DFT results

DFT-LDA predicts that Ba-alloyed SrTiO₃ perovskite with 4 Ba on the Sr sublattice per 8 formula units (one quasi-random cell, (001) film at +1% biaxial strain, space group Ama2) (remark: not checked against measurements; for one orientation of the dopants) has a strain energy with respect to the stress-free structure of 8.8 meV per formula unit and an average in-plane stress (tensile positive) of 2.3 GPa.
scalar-relativistic LDA predicts that an isolated neutral Sn–Ta atom pair (ΔE = E_pair − ΣE_atom, lowest electronic state identified) (remark: not checked against measurements; lacks spin-orbit coupling, which matters here) has a pair potential V(r) at r = 1.8 Å of 6.558 eV, a pair potential V(r) at r = 2 Å of 0.252 eV, a pair potential V(r) at r = 2.2 Å of -2.469 eV and a pair potential V(r) at r = 2.4 Å of -3.331 eV.
rev-vdW-DF2 gives an in-plane Se divacancy in free-standing monolayer GaSe (remark: such values missed their lab check) an acceptor level (0/-1) above Ev of 1.34 eV, an acceptor level (0/-1) below Ec of 0.52 eV, a charge-state transition energy E(0/-1) on the absolute vacuum scale of -4.68 eV, a double acceptor level (-1/-2) above Ev of 2.13 eV, a double acceptor level (-1/-2) below Ec of -0.26 eV and a charge-state transition energy E(-1/-2) on the absolute vacuum scale of -3.89 eV.
r2SCAN meta-GGA gives TaN in P6̄m2 (WC prototype, fully relaxed shear in the (112̄2)[1̄1̄23] slip system) a length of the most stretched Ta–N bond at 17.5% shear strain of 2.331 Å, a length of the most stretched Ta–N bond at 21% shear strain of 2.361 Å, a length of the most stretched Ta–N bond at 24.5% shear strain of 2.391 Å, a length of the most stretched Ta–N bond at 28% shear strain of 2.415 Å, a length of the most stretched Ta–N bond at 29.8% shear strain of 2.431 Å and a length of the most stretched Ta–N bond at 31.5% shear strain of 2.428 Å.